Q: What does harmonic transition-state theory on rev-vdW-DF2 give for the HI* + Cl* -> HCl* + I* step on the Mo(110) slab (remark: this method missed its lab check on barriers)?
A: The log₁₀(k1/s⁻¹), forward step, per site with θ = 1 for each adsorbed reactant, T = 200 °C is 10.9, the log₁₀(k1/s⁻¹), forward step, per site with θ = 1 for each adsorbed reactant, T = 300 °C is 11.2, the log₁₀(k1/s⁻¹), forward step, per site with θ = 1 for each adsorbed reactant, T = 400 °C is 11.5 and the common logarithm of the rate constant of the back reaction in s⁻¹ per site, at 300 °C and unit coverages is 10.6.

Task: estimate the harmonic transition-state theory on optB88-vdW//rev-vdW-DF2 result for SiH3SiH2* → SiH3* + SiH2* on TiSi2(021) (C49, Si-term., a < c < b) (remark: the same calculation in rev-vdW-DF2 missed its lab check on barriers).
Answer: 200 °C forward rate constant, log10(k/s⁻¹) 7.0, 300 °C forward rate constant, log10(k/s⁻¹) 8.1, 400 °C forward rate constant, log10(k/s⁻¹) 8.8 and common logarithm of the rate constant of the back reaction in s⁻¹ per site, at 300 °C and unit coverages 4.0